According to r²SCAN+rVV10, SiH(NMe2)3 adsorbed on amorphous HfO2 with 6.7 F per nm² (coverage 0.84 per nm², intact) (remark: one small patch, and a learned potential made the glass; the surface is metastable, as it has a lower form) has a deformation energy of the surface of 0.51 eV, a deformation energy of the adsorbate of 1.06 eV, an interaction energy of the deformed adsorbate and surface of -3.65 eV and a nonlocal dispersion term of the adsorption energy of -0.87 eV.
According to r²SCAN+rVV10, CF$_2$ on F/H-terminated GaN(10$\bar{1}$0) (one F atop every surface Ga, one H atop every surface N) (coverage 1.01 per nm², intact) (remark: at best metastable, as a reacted form is lower in r2SCAN+rVV10; a bond of the surface opens) has a deformation energy of the surface of 2.71 eV, a deformation energy of the adsorbate of 0.20 eV, an interaction energy of the deformed adsorbate and surface of -4.03 eV, a nonlocal dispersion term of the adsorption energy of -0.25 eV, a zero-point energy change on adsorption of 0.12 eV and a highest harmonic wavenumber of the adsorbate of 1194 cm-1.
At the r²SCAN+rVV10 level, N$_2$H$_4$ adsorption on fluorinated rutile-phase TiO$_2$(110) (5.2 F_t and 5.2 F_br per nm²) (coverage 0.87 per nm², intact) (remark: the surface is metastable, as it has a lower form) shows a deformation energy of the surface of 1.02 eV, a deformation energy of the adsorbate of 0.22 eV, an interaction energy of the deformed adsorbate and surface of -2.49 eV, a nonlocal dispersion term of the adsorption energy of -0.25 eV, a zero-point energy change on adsorption of 0.13 eV and a highest harmonic wavenumber of the adsorbate of 3547 cm-1.
At the r²SCAN+rVV10 level, HNMe2 adsorbed on Cu(100), with half a layer of Cl in fourfold hollows (c(2×2)) (coverage 0.99 per nm², intact) shows a deformation energy of the surface of 0.00 eV, a deformation energy of the adsorbate of 0.00 eV, an interaction energy of the deformed adsorbate and surface of -0.32 eV and a nonlocal dispersion term of the adsorption energy of -0.21 eV.
According to r²SCAN+rVV10, MoCl5 adsorbed on Ge(100)-(2×1), with one Cl on each dimer atom (coverage 0.78 per nm², intact) has a deformation energy of the surface of 0.00 eV, a deformation energy of the adsorbate of 0.00 eV, an interaction energy of the deformed adsorbate and surface of -0.40 eV, a nonlocal dispersion term of the adsorption energy of -0.28 eV, a zero-point energy change on adsorption of 0.01 eV and a highest harmonic wavenumber of the adsorbate of 441 cm-1.